Simulation summary

rev-vdW-DF2 predicts that the reaction cyclo[CH2CH2CH2CH2CH2CH2CH2CH2]* → cyclo[CH2CH2CH2CH2CH2CH2CH2CH]* + H* on Ru(0001) has a TS C···H distance (bond cleavage) of 1.65 Å, a ν‡ (magnitude of the imaginary frequency, fixed slab) of 869 1/cm, a q_ads(TS), net Bader charge of -0.13 e and a ZPVE correction to the forward barrier height of -0.19 eV.
rev-vdW-DF2 gives the reaction CH2C(O)O* + O* → CHC(O)O* + OH* on the Rh(211) surface a TS C···H distance (bond cleavage) of 1.43 Å, a forming H-O bond distance at the TS of 1.25 Å, a ν‡ (magnitude of the imaginary frequency, fixed slab) of 1616 1/cm, a q_ads(TS), net Bader charge of -1.42 e and a ZPVE correction to the forward barrier height of -0.17 eV.
rev-vdW-DF2 predicts that the reaction Mo((CH3)3CN)2(N(CH3)2)2* → Mo(CH3C(CH2)(CH3)N)((CH3)3CN)(N(CH3)2)2* + H* on Mo(110) precovered with 4.6 NH per nm² (cell cross-section 1.75 nm^2) has a TS C···H distance (bond cleavage) of 1.56 Å, a ν‡ (magnitude of the imaginary frequency, fixed slab) of 1072 1/cm, a q_ads(TS), net Bader charge of -1.99 e and a ZPVE correction to the forward barrier height of -0.18 eV.